{"formula": "bare Cu(100)", "case": "surface Cu atom (bonded to 8 Cu, and to O of the adsorbate; 0.1 Å above the adsorbate-free surface's top heavy atom) beside intact adsorbed H2O, coverage 0.99 per nm²", "xc": "PBEsol ΔSCF on r2SCAN+rVV10 geometries", "Cu 2p3/2 core-level binding energy relative to EF (calibrated against one experimental peak) [eV]": 932.33, "binding energy offset of the copper 2p3/2 photoemission peak from the substrate's own peak [eV]": -0.48}